Simulation summary

Compound	Space group	Functional	Result
MgSnN2	I-42d	MACE-MPA-0+D3(BJ) (machine-learned potential)	elastic constant C44 83.85 GPa; νH 0.333; longitudinal sound speed in the polycrystalline material 6.529 km s⁻¹; transverse acoustic velocity vT in polycrystalline form 3.267 km s⁻¹; Debye temperature from elastic constants 451.6 K
Lu2C3N6	R32	PET-OMAD-S (machine-learned potential)	elastic constant C44 27.81 GPa; νH 0.350; longitudinal sound speed in the polycrystalline material 4.986 km s⁻¹; transverse acoustic velocity vT in polycrystalline form 2.394 km s⁻¹; Debye temperature from elastic constants 326.9 K
ZrTa4C3	P63/mmc	MACE-MPA-0 (machine-learned potential)	elastic constant C44 35.44 GPa; νH 0.377
CoNi2Cu	R-3m	PET-OMat-S (machine-learned potential)	elastic constant C44 67.20 GPa; νH 0.304; longitudinal sound speed in the polycrystalline material 5.663 km s⁻¹; transverse acoustic velocity vT in polycrystalline form 3.004 km s⁻¹; Debye temperature from elastic constants 449.2 K
AgAl5	P-3m1	PET-OMAD-S (machine-learned potential)	elastic constant C44 37.20 GPa; νH 0.315; longitudinal sound speed in the polycrystalline material 5.709 km s⁻¹; transverse acoustic velocity vT in polycrystalline form 2.966 km s⁻¹; Debye temperature from elastic constants 390.7 K
ZrNiAuAl	P-3m1	EAM (force field)	elastic constant C44 23.89 GPa; νH 0.449; longitudinal sound speed in the polycrystalline material 3.776 km s⁻¹; transverse acoustic velocity vT in polycrystalline form 1.146 km s⁻¹; Debye temperature from elastic constants 148.9 K
Cr2InCl6	P-31m	PET-OMat-S (machine-learned potential)	elastic constant C44 6.15 GPa; νH 0.331; longitudinal sound speed in the polycrystalline material 3.228 km s⁻¹; transverse acoustic velocity vT in polycrystalline form 1.624 km s⁻¹; Debye temperature from elastic constants 179.9 K
ZrMn6AlIn4Sn	P-6m2	PET-OMat-S (machine-learned potential)	elastic constant C44 37.77 GPa; maximum zone-centre phonon frequency ω_max of the modelled cell 317.7 cm⁻¹; formation energy referenced to the P-6m2 phases of ZrMn6AlSn5 and ZrMn6AlIn5 13.35 meV/atom; νH 0.237; longitudinal sound speed in the polycrystalline material 4.277 km s⁻¹; transverse acoustic velocity vT in polycrystalline form 2.511 km s⁻¹
Ti2CoPd	P4/mmm	MACE-MPA-0 (machine-learned potential)	elastic constant C44 46.71 GPa; νH 0.372; longitudinal sound speed in the polycrystalline material 4.919 km s⁻¹; transverse acoustic velocity vT in polycrystalline form 2.222 km s⁻¹; Debye temperature from elastic constants 306.9 K
BaGeAs2	I-42d	MACE-MPA-0 (machine-learned potential)	elastic constant C44 8.41 GPa; maximum zone-centre phonon frequency ω_max of the modelled cell 239.8 cm⁻¹; νH 0.348; longitudinal sound speed in the polycrystalline material 3.413 km s⁻¹; transverse acoustic velocity vT in polycrystalline form 1.649 km s⁻¹; Debye temperature from elastic constants 179.8 K
W8Ru	I4/mmm	PET-MAD-S 1.6 (machine-learned potential)	elastic constant C44 123.3 GPa; νH 0.280; longitudinal sound speed in the polycrystalline material 4.759 km s⁻¹; transverse acoustic velocity vT in polycrystalline form 2.632 km s⁻¹; Debye temperature from elastic constants 348.8 K
Co3Ni3Cu4	P3m1	MACE-MPA-0 (machine-learned potential)	elastic constant C44 53.86 GPa; νH 0.315
Mn2Fe2Co	R-3m	MACE-MPA-0 (machine-learned potential)	elastic constant C44 57.30 GPa; νH 0.334; longitudinal sound speed in the polycrystalline material 5.350 km s⁻¹; transverse acoustic velocity vT in polycrystalline form 2.672 km s⁻¹; Debye temperature from elastic constants 399.1 K
Cr8Ru5	R-3m	SevenNet-l3i5 (machine-learned potential)	elastic constant C44 46.45 GPa; νH 0.380; longitudinal sound speed in the polycrystalline material 5.814 km s⁻¹; transverse acoustic velocity vT in polycrystalline form 2.558 km s⁻¹; Debye temperature from elastic constants 365.9 K
Au3Cu2	Fmmm	EAM (force field)	elastic constant C44 60.96 GPa; νH 0.382; longitudinal sound speed in the polycrystalline material 3.378 km s⁻¹; transverse acoustic velocity vT in polycrystalline form 1.475 km s⁻¹; Debye temperature from elastic constants 201.4 K
Au2AgZn	P4/mmm	PET-MAD-S 1.6 (machine-learned potential)	elastic constant C44 40.85 GPa; νH 0.405; longitudinal sound speed in the polycrystalline material 3.092 km s⁻¹; transverse acoustic velocity vT in polycrystalline form 1.237 km s⁻¹; Debye temperature from elastic constants 163.3 K